{"formula": "ZnAg₃Y₄", "sg": "P4/mmm, tetragonal", "case": "(110) face, 12.6 Å slab", "xc": "vdW-DF2", "electronic density of states near the Fermi level (within about 0.2 eV) [states/eV per atom]": 0.956}
{"formula": "SnPd₂P", "sg": "Pnma, orthorhombic", "case": "(100) face, 13.8 Å slab", "xc": "DFT (r2SCAN)", "electronic density of states near the Fermi level (within about 0.2 eV) [states/eV per atom]": 0.389}
{"formula": "Ag₄Au₃Mg₂", "sg": "C2/m, monoclinic", "case": "(001) face, 8.1 Å slab", "xc": "HLE17", "electronic density of states near the Fermi level (within about 0.2 eV) [states/eV per atom]": 0.325}
{"formula": "Pd₄Mn", "sg": "I4/m, tetragonal", "case": "(001) face, 5.9 Å slab", "xc": "DFT-PBEsol", "remark": "not the ground state", "electronic density of states near the Fermi level (within about 0.2 eV) [states/eV per atom]": 1.049, "electron spin polarization in an energy window around E_F [%]": 21.34, "maximum spin magnetic moment on a single atom [μ_B]": 4.108}
{"formula": "AuBa₂", "sg": "I4/mcm, tetragonal", "case": "(100) face, 3.9 Å slab", "xc": "HSEsol", "electronic density of states near the Fermi level (within about 0.2 eV) [states/eV per atom]": 0.687}
{"formula": "Au₈Sb", "case": "(110) slab, thickness ~13 Å, Pd replacing the outermost Au atoms", "xc": "DFT-PBEsol", "electronic density of states near the Fermi level (within about 0.2 eV) [states/eV per atom]": 0.380}
{"formula": "In₂NiPt₃La₂", "sg": "P3m1, trigonal", "case": "(11-20) face, 9.1 Å slab", "xc": "DFT (r2SCAN)", "electronic density of states near the Fermi level (within about 0.2 eV) [states/eV per atom]": 0.501}
{"formula": "NiCo₂Te₆", "sg": "P-31m, trigonal", "xc": "r2SCAN+rVV10", "remark": "doubtful: the k-mesh, or the interpolation on it, may be too coarse", "electronic density of states near the Fermi level (within about 0.2 eV) [states/eV per atom]": 0.432}
{"formula": "Al₃Mn₄Ta", "sg": "P4/mmm, tetragonal", "xc": "SOGGA", "electronic density of states near the Fermi level (within about 0.2 eV) [states/eV per atom]": 0.904, "electron spin polarization in an energy window around E_F [%]": -50.18, "maximum spin magnetic moment on a single atom [μ_B]": 2.684}
{"formula": "Bi₂AuPd₃Sb₆", "sg": "R-3, rhombohedral", "case": "(0001) face, 11.1 Å slab", "xc": "DFT (r2SCAN)", "electronic density of states near the Fermi level (within about 0.2 eV) [states/eV per atom]": 0.445}
{"formula": "potassium hexabromoiridate(IV)", "sg": "C2/m, monoclinic", "case": "(001) face, 17.8 Å slab", "xc": "TM", "electronic density of states near the Fermi level (within about 0.2 eV) [states/eV per atom]": 0.677, "electron spin polarization in an energy window around E_F [%]": -74.97, "maximum spin magnetic moment on a single atom [μ_B]": 0.587}
{"formula": "PdMgSr", "case": "(100) slab, with a thickness of about 8 Å", "xc": "DFT (LDA)", "electronic density of states near the Fermi level (within about 0.2 eV) [states/eV per atom]": 0.402}
{"formula": "CuAg₂Mg", "sg": "I4/mmm, tetragonal", "xc": "r2SCAN+D3(BJ)", "electronic density of states near the Fermi level (within about 0.2 eV) [states/eV per atom]": 0.273, "avg. Fermi velocity v_F [10⁵ m/s]": 12.96}
{"formula": "Zr3CoNi2Al3", "case": "(10-10) film, about 12 Å thick (on the ordered crystal's own axes)", "xc": "DFT (r2SCAN)", "electronic density of states near the Fermi level (within about 0.2 eV) [states/eV per atom]": 0.726}
{"formula": "NiB₄", "sg": "R-3m, rhombohedral", "case": "(11-20) face, 10.1 Å slab", "xc": "DFT (LDA)", "electronic density of states near the Fermi level (within about 0.2 eV) [states/eV per atom]": 0.231}
{"formula": "AuPd₄W", "sg": "Pmmm, orthorhombic", "xc": "hybrid DFT (HSE06)", "electronic density of states near the Fermi level (within about 0.2 eV) [states/eV per atom]": 0.423}